Within r2SCAN+rVV10, Cs$_{2}$AgVSe$_{4}$ [Fddd] is found to have a 5p-projected electron count per Cs site in the occupied bands of 6.0, an occupied Cs 5p band centre relative to the VBM of -8.07 eV, a 4d-projected electron count per Ag site in the occupied bands of 9.7, an occupied Ag 4d band centre relative to the VBM of -3.77 eV, a 3d-projected electron count per V site in the occupied bands of 3.8 and an occupied V 3d band centre relative to the VBM of -2.22 eV.
Ta$_{2}$Zn$_{3}$Al [P6$_{3}$/mmc] was studied in DFT-r2SCAN, where its electronic DOS at the Fermi energy equals 0.40 per eV per atom.
Within r2SCAN+rVV10, Cs$_{2}$Te [Pnma] is found to have a V$_{zz}$ at the Te nucleus of 0.76 ×10²¹ V/m² and an EFG asymmetry parameter η at the Te site of 0.16.
Within DFT-r2SCAN, VRh$_{2}$Ir [Amm2] is found to have a 3d-projected electron count per V site in the occupied bands of 3.8, a V 3d-band center vs. E$_{F}$ (occupied states) of -2.31 eV, a 4d-projected electron count per Rh site in the occupied bands of 8.2, a Rh 4d-band center vs. E$_{F}$ (occupied states) of -3.32 eV, a 5d-projected electron count per Ir site in the occupied bands of 7.8 and an Ir 5d-band center vs. E$_{F}$ (occupied states) of -3.67 eV.
Within DFT-r2SCAN, Ti2FeIr2AuAl2 [P-4m2] is found to have an average Bader charge of Ti of 1.49 e, an average Bader charge of Fe of -0.54 e, an average Bader charge of Ir of -2.45 e, an average Bader charge of Au of -1.33 e and an average Bader charge of Al of 1.89 e.
Within DFT-r2SCAN, CaY3 [P4/mmm] is found to have a V/N of 35.5 A^3/atom.
Within DFT-r2SCAN, W$_{13}$Mo$_{3}$ [Amm2] is found to have a 5d-projected electron count per W site in the occupied bands of 4.9, a W 5d-band center vs. E$_{F}$ (occupied states) of -3.23 eV, a 4d-projected electron count per Mo site in the occupied bands of 5.2 and a Mo 4d-band center vs. E$_{F}$ (occupied states) of -3.14 eV.
PbCd$_{2}$Ni$_{6}$Te$_{3}$O$_{18}$ [P6$_{3}$/m] was studied in r2SCAN+U, where its average atomic basin volume of lead from Bader analysis equals 22.0 Å^3, its average atomic basin volume of cadmium from Bader analysis equals 12.8 Å^3, its average atomic basin volume of nickel from Bader analysis equals 8.8 Å^3, its average atomic basin volume of tellurium from Bader analysis equals 8.8 Å^3 and its average atomic basin volume of oxygen from Bader analysis equals 11.9 Å^3.
CoPt [C2/m] was studied in DFT-r2SCAN (remark: metallic, and in good metals electrons carry most of the heat), where its Pugh's ductility index (B/G) equals 3.11, its compressional wave velocity equals 4.43 km s⁻¹, its transverse elastic wave velocity v$_{t}$ equals 2.10 km s⁻¹, its Debye-averaged speed of sound equals 2.36 km s⁻¹, its T$_{Debye}$ equals 297 K and its minimum lattice contribution to the thermal conductivity equals 0.86 W/(m K).
In$_{3}$GaBi$_{2}$ [Pmc2$_{1}$] was studied in r2SCAN+rVV10, where its intensity reflection coefficient at 450 nm equals 75 %, its intensity reflection coefficient at 550 nm equals 75 %, its intensity reflection coefficient at 633 nm equals 77 % and its intensity reflection coefficient at 650 nm equals 77 %.
Within DFT-r2SCAN, Cr$_{2}$SbS$_{2}$ [P2$_{1}$/m] is found to have an average Bader charge of Cr of 1.15 e, an average Bader charge of Sb of -0.44 e and an average Bader charge of S of -0.93 e.
Zn2CrV3O8 [R-3] was studied in r2SCAN+U, where its density-of-states mass of conduction electrons equals 11 m0, its effective density of states in the conduction band at 300 K equals 8.8e+20 cm⁻³, its energy separation to the next conduction band of the same spin equals 0.01 eV, its energy separation to the opposite-spin conduction band minimum equals 0.76 eV, its hole effective mass m$_{h}$* equals 5.8 m0 and its hole DOS mass m$_{dh}$ equals 9.5 m0.